{"compound": "YZn2Ga2", "space_group": "P4/nmm, No. 129", "system": "(100) facet, 8.1 Å film", "method": "r2SCAN+SOC", "calculated band gap [eV]": 0.00}